Computed values

r²SCAN gives the O-doped Σ5 (310)[001] symmetric tilt grain boundary in bcc W (1.26 solute atoms per nm²) (remark: this method missed its lab check) an impurity segregation energy at its preferred segregation site, relative to its preferred site in bulk tungsten (negative if bound) of -2.74 eV.
GGA-PBEsol predicts that H diffusion along the coincidence interface of W(001) with TiN(001) (matched at 8:9 surface cells, rotated by 45°, TiN strained by -0.2% and -0.2%) (remark: the same calculation in r2SCAN missed its lab check; an idealized interface) has a segregation energy from the energetically most favorable site in bulk tungsten (negative if exothermic) of -1.18 eV.